Simulation summary

Within rev-vdW-DF2//r2SCAN+rVV10, the reaction NH2* → NH* + H* (decomposition of an adsorbed fragment; the group's H moves to a surface N atom that is three or more bonds from its site, and its N atom bonds to a surface Ga atom that is two bonds from its site) at two bonded surface atoms (Ga-NH2 and N-H) on otherwise unpassivated GaN(11-20) surface (1.14 nm² cell) (remark: r2SCAN+rVV10 missed its lab check on barriers) is found to have an E_a of 1.60 eV and an activation energy for the back reaction of 0.07 eV.

Within r2SCAN+rVV10, the reaction Si-H* + aniline → Si-NHPh* + H2 on Si(100)-(2×1):H with one H per dimer atom (1.18 nm² cell) (remark: this method missed its lab check on barriers; a lower path may exist) is found to have an activation energy from the adsorbed state of 1.75 eV and a transition-state energy referenced to the reactants at infinite separation of 1.37 eV.